{"formula": "ZrCoCu2", "sg": "I4/mmm", "xc": "r2SCAN", "lowest Γ-point phonon frequency excluding acoustic modes (imaginary reported as negative) [cm^-1]": 138.2}
{"formula": "Ba2TiTaO6", "sg": "Fm-3m", "case": "neutral Ta-on-Ti antisite, 40-atom cell", "xc": "rev-vdW-DF2", "remark": "doubtful", "density of states within about 0.4 eV of the Fermi energy [states/eV per atom]": 0.237}
{"formula": "HfTa2VC3", "sg": "R3m", "xc": "MS1", "density of states within about 0.4 eV of the Fermi energy [states/eV per atom]": 0.545}
{"formula": "Hf2CuGa", "sg": "Fm-3m", "case": "Co substituting for Cu, doped with 25% cobalt", "xc": "vdW-DF-C09", "remark": "doubtful: the cells may differ in a second way, such as a distortion that only some of them made, so their differences needn't come from the stated change", "density of states within about 0.4 eV of the Fermi energy [states/eV per atom]": 0.633}